Computed values

With DFT (LDA), we obtain for TiSi in Cmmm (-0.8% uniaxial strain along [001]) a lowest optical phonon frequency at Γ (imaginary shown as negative) of 148.7 cm⁻¹.

Calculations on InGa3Sb3As in P3m1 with DFT (PBE) yield a formation energy per atom of -0.14 eV atom⁻¹.